Calculated properties

When a (10-10)-oriented surface of trigonal WTiC2 (tungsten titanium carbide) (No. 157) (14.8 Å thick) is calculated with r2SCAN+SOC, the near-Fermi-level density of states (DOS, window half-width ≈ 0.2 eV) is 0.388 states/eV per atom.

We ran HSE06+D3(BJ) on a sheet of TaSnSe4 (C2/m) (3 layers) and found that its near-Fermi-level density of states (DOS, window half-width ≈ 0.2 eV) is 0.350 states/eV per atom.

We ran HSEsol on tetragonal Pd2Ag2Al intermetallic (No. 139) and found that its near-Fermi-level density of states (DOS, window half-width ≈ 0.2 eV) is 0.202 states/eV per atom.

When a (11-20)-oriented surface of trigonal PdNiIn3 intermetallic (No. 164) (4.4 Å thick) is calculated with DFT-PBEsol (remark: doubtful), the near-Fermi-level density of states (DOS, window half-width ≈ 0.2 eV) is 0.531 states/eV per atom.

When the (101) surface of Ag2Zn2Sn (P4/mbm) (10.7 Å film) is calculated with DFT-PBEsol (remark: doubtful), the near-Fermi-level density of states (DOS, window half-width ≈ 0.2 eV) is 0.284 states/eV per atom.

When tetragonal SrCrNiP2 (strontium chromium nickel phosphide) (No. 119) is calculated with DFT (LDA), the near-Fermi-level density of states (DOS, window half-width ≈ 0.2 eV) is 0.610 states/eV per atom.

We ran hybrid DFT (HSE06) on orthorhombic Ni2SnSb (nickel tin antimonide) (No. 59) and found that its near-Fermi-level density of states (DOS, window half-width ≈ 0.2 eV) is 0.394 states/eV per atom.

When a (100)-oriented surface of tetragonal Ag2Cu3 intermetallic (No. 123) (6.9 Å thick) is calculated with DFT (LDA), the near-Fermi-level density of states (DOS, window half-width ≈ 0.2 eV) is 0.303 states/eV per atom.

When a (10-10)-oriented surface of trigonal PdNi2 intermetallic (No. 164) (6.7 Å thick) is calculated with DFT (r2SCAN), the near-Fermi-level density of states (DOS, window half-width ≈ 0.2 eV) is 0.885 states/eV per atom, the spin polarization near the Fermi level is -63.20 % and the maximum local spin moment is 1.122 μ_B.

We ran r2SCAN+rVV10 on the (110) surface of Sc3RhNi2 (P4/mmm) (8.9 Å film) and found that its near-Fermi-level density of states (DOS, window half-width ≈ 0.2 eV) is 0.563 states/eV per atom.

When the (10-10) surface of Ti2Ge (P-62m) (17.9 Å film) is calculated with DFT (LDA), the near-Fermi-level density of states (DOS, window half-width ≈ 0.2 eV) is 0.919 states/eV per atom.

When monoclinic LaPdAuSn2 intermetallic (No. 11) is calculated with EV93, the near-Fermi-level density of states (DOS, window half-width ≈ 0.2 eV) is 0.433 states/eV per atom.

When the (110) surface of Au2Ag7Ga2 (C2/m) (13.9 Å film) is calculated with vdW-DF2, the near-Fermi-level density of states (DOS, window half-width ≈ 0.2 eV) is 0.336 states/eV per atom.

When a (10-10)-oriented surface of trigonal CrFe3Sb4 (chromium iron antimonide) (No. 164) (10.2 Å thick) is calculated with hybrid DFT (HSE06), the near-Fermi-level density of states (DOS, window half-width ≈ 0.2 eV) is 0.315 states/eV per atom, the spin polarization near the Fermi level is 25.68 % and the maximum local spin moment is 3.648 μ_B.

When a (10-10) film of RhIn2 (about 13 Å thick) is calculated with vdW-DF-cx, the near-Fermi-level density of states (DOS, window half-width ≈ 0.2 eV) is 0.490 states/eV per atom.

We ran DFT-PBEsol on a (10-11)-oriented surface of hexagonal ScCr6Ge6 (scandium chromium germanide) (No. 191) (11.5 Å thick) (remark: doubtful: the cells may be in different spin or electronic states, so their differences needn't come from the stated change) and found that its near-Fermi-level density of states (DOS, window half-width ≈ 0.2 eV) is 0.808 states/eV per atom.

When a (11-20)-oriented surface of trigonal Sr2NiCu3Si2 (strontium nickel copper silicide) (No. 156) (4.1 Å thick) is calculated with HSE03, the near-Fermi-level density of states (DOS, window half-width ≈ 0.2 eV) is 0.488 states/eV per atom.

We ran DFT-PBEsol on a (10-10)-oriented surface of trigonal AgMnSe2 (silver manganese selenide) (No. 164) (6.5 Å thick) and found that its near-Fermi-level density of states (DOS, window half-width ≈ 0.2 eV) is 0.338 states/eV per atom, its spin polarization near the Fermi level is 98.76 % and its maximum local spin moment is 3.772 μ_B.

When a slab cut parallel to the (001) plane of SrNi2In2 intermetallic (~10 Å thick, indexed on the ordered crystal's axes, outermost In replaced by Al) is calculated with DFT (r2SCAN), the near-Fermi-level density of states (DOS, window half-width ≈ 0.2 eV) is 0.705 states/eV per atom.

When a (001)-oriented surface of monoclinic CoCrP2 (cobalt chromium phosphide) (No. 11) (5.8 Å thick) is calculated with r2SCAN+SOC, the near-Fermi-level density of states (DOS, window half-width ≈ 0.2 eV) is 0.437 states/eV per atom, the maximum local spin moment is 2.759 μ_B and the largest magnitude of the atomic orbital moment μ_L is 0.025 μ_B.

When a (10-10)-oriented surface of hexagonal MgAu2Ga intermetallic (No. 194) (3.8 Å thick) is calculated with MGGAC (remark: doubtful), the near-Fermi-level density of states (DOS, window half-width ≈ 0.2 eV) is 0.322 states/eV per atom.

When the (10-10) surface of Pt3GeBi5 (P31m) (11.4 Å film) is calculated with hybrid DFT (HSE06) (remark: doubtful), the near-Fermi-level density of states (DOS, window half-width ≈ 0.2 eV) is 0.321 states/eV per atom.

When a (100) film of CaPdBi (about 11 Å thick (on the ordered crystal's own axes)) is calculated with DFT (LDA), the near-Fermi-level density of states (DOS, window half-width ≈ 0.2 eV) is 0.479 states/eV per atom.

We ran PBEsol+SOC on a (100)-oriented surface of tetragonal CrCoPt2 intermetallic (No. 139) (3.7 Å thick) (remark: not the ground state) and found that its near-Fermi-level density of states (DOS, window half-width ≈ 0.2 eV) is 1.863 states/eV per atom, its maximum local spin moment is 3.492 μ_B and its largest magnitude of the atomic orbital moment μ_L is 0.084 μ_B.

We ran DFT (r2SCAN) on a (11-20)-oriented surface of hexagonal ordered Hf0.5Zr0.5N (No. 187) (4.7 Å thick) and found that its near-Fermi-level density of states (DOS, window half-width ≈ 0.2 eV) is 0.636 states/eV per atom.

When cubic Sc2RuCo intermetallic (No. 225) is calculated with DFT-PBEsol, the near-Fermi-level density of states (DOS, window half-width ≈ 0.2 eV) is 0.606 states/eV per atom and the mean Fermi velocity ⟨v_F⟩ is 5.357 10⁵ m/s.

We ran DFT (r2SCAN) on a (110)-oriented surface of tetragonal NbPt2 intermetallic (No. 139) (11.9 Å thick) and found that its near-Fermi-level density of states (DOS, window half-width ≈ 0.2 eV) is 0.504 states/eV per atom.

When a (100)-oriented surface of tetragonal ordered W0.8Mo0.2 (No. 87) (10.6 Å thick) is calculated with HISS, the near-Fermi-level density of states (DOS, window half-width ≈ 0.2 eV) is 0.430 states/eV per atom.

We ran DFT (r2SCAN) on the (001) surface of Ti3Zn2O (P4132) (5.1 Å film) and found that its near-Fermi-level density of states (DOS, window half-width ≈ 0.2 eV) is 0.969 states/eV per atom.

We ran DFT (LDA) on tetragonal ZrMnPt2 intermetallic (No. 139) and found that its near-Fermi-level density of states (DOS, window half-width ≈ 0.2 eV) is 0.749 states/eV per atom, its mean Fermi velocity ⟨v_F⟩ is 3.818 10⁵ m/s, its spin polarization near the Fermi level is -51.62 % and its maximum local spin moment is 3.267 μ_B.

When a slab cut parallel to the (110) plane of Y2ZnIn intermetallic (around 8 angstroms thick, outermost indium swapped out for cadmium) is calculated with DFT-PBEsol (remark: doubtful), the near-Fermi-level density of states (DOS, window half-width ≈ 0.2 eV) is 0.982 states/eV per atom.

When a slab cut parallel to the (001) plane of MoPt6Ni5 intermetallic (~11 Å thick ({110} of the parent tetragonal lattice), outermost Ni replaced by Pd) is calculated with DFT (r2SCAN), the near-Fermi-level density of states (DOS, window half-width ≈ 0.2 eV) is 0.863 states/eV per atom, the spin polarization near the Fermi level is -42.36 % and the maximum local spin moment is 0.931 μ_B.